Simulation summary

the study of adsorption in HSE06+D4 (starting from r²SCAN's structures) predicts that a (31$\bar{2}$)-oriented surface of YZr$_{4}$N$_{4}$ (C2/m) has a ΔE_H* (HSE06+D4) of -0.87 eV, a ΔE_Cl* (HSE06+D4) of -2.73 eV and a HSE06+D4 adsorption energy difference (H minus Cl) of 1.86 eV.
the study of adsorption in HSE06+D4 (starting from r²SCAN+rVV10's structures) predicts that a (001)-oriented surface of CsNaTe (P4/nmm) has a ΔE_H* (HSE06+D4) of 1.64 eV.
the study of adsorption in HSE06+D4 (starting from r²SCAN's structures) predicts that a (10$\bar{1}$)-oriented surface of Ba$_{2}$ZnO$_{3}$ (C2/c) (remark: at this coverage) has a ΔE_H* (HSE06+D4) of 0.334 eV.
the study of adsorption in HSE06+D4 (starting from r²SCAN's structures) predicts that a (101)-oriented surface of Cu$_{2}$S (P4$_{3}$2$_{1}$2) (slab: large) (remark: at this coverage) has a ΔE_H* (HSE06+D4) of 0.58 eV.
the study of adsorption in HSE06+D4 (starting from r²SCAN's structures) predicts that a (010)-oriented surface of Hf$_{5}$Sn$_{2}$ (Cmcm) has a ΔE_H* (HSE06+D4) of -0.37 eV.
the study of adsorption in HSE06+D4 (starting from r²SCAN's structures) gives a (11$\bar{2}$0)-oriented surface of Hf$_{6}$NiSb$_{2}$ (P$\bar{6}$2m) a ΔE_H* (HSE06+D4) of -1.48 eV.
the study of adsorption in HSE06+D4 (starting from r²SCAN's structures) predicts that a (110)-oriented surface of TiV$_{8}$ (I4/mmm) has a ΔE_H* (HSE06+D4) of -1.12 eV, an E$_{ads}$ of OH (HSE06+D4) of -2.19 eV and a HSE06-D4 adsorption energy of H relative to that of OH of 1.07 eV.
the study of adsorption in HSE06+D4 (starting from r²SCAN's structures) gives the (20-1) surface of Hf8C2N3 (C2/m) a ΔE_H* (HSE06+D4) of -1.33 eV, a ΔE_N* (HSE06+D4) of -2.49 eV and a HSE06+D4 adsorption energy difference (H minus N) of 1.15 eV.
the study of adsorption in HSE06+D4 (starting from r²SCAN+rVV10's structures) predicts that a (010)-oriented surface of Ga$_{5}$Sb$_{3}$Te$_{3}$ (Pmm2) (slab: large) has a ΔE_H* (HSE06+D4) of -0.02 eV.
the study of adsorption in HSE06+D4 (starting from r²SCAN's structures) gives a (110)-oriented surface of AlTi$_{2}$O$_{5}$ (Cmcm) a ΔE_H* (HSE06+D4) of 0.17 eV.
the study of adsorption in HSE06+D4 (starting from r²SCAN's structures) predicts that a (0001)-oriented surface of A-type Pr$_{2}$O$_{3}$ (P$\bar{3}$m1) (slab: large) has a ΔE_H* (HSE06+D4) of 1.401 eV.
the study of adsorption in HSE06+D4 (starting from r²SCAN's structures) gives a (111)-oriented surface of Li$_{2}$NiGa (F$\bar{4}$3m) a ΔE_H* (HSE06+D4) of -0.66 eV, a ΔE_S* (HSE06+D4) of -2.27 eV and a HSE06+D4 adsorption energy difference (H minus S) of 1.61 eV.
the study of adsorption in HSE06+D4 (starting from r²SCAN's structures) predicts that a (110)-oriented surface of K$_{6}$Zn$_{4}$O$_{6}$(O$_{2}$) (P$\bar{1}$) (slab: large) has a ΔE_H* (HSE06+D4) of -1.70 eV.
the study of adsorption in HSE06+D4 (starting from r²SCAN's structures) gives a (0001)-oriented surface of CaCu5-type LaCu$_{5}$ a ΔE_H* (HSE06+D4) of -0.829 eV.
the study of adsorption in HSE06+D4 (starting from r²SCAN+rVV10's structures) predicts that the (001) surface of RbBaVS4 (P21/m) has a ΔE_H* (HSE06+D4) of 0.19 eV.
the study of adsorption in HSE06+D4 (starting from r²SCAN's structures) predicts that the (001) surface of HfCuGeAs (P4/nmm) (remark: on one of two sides that nearly tie) has a ΔE_H* (HSE06+D4) of -0.60 eV.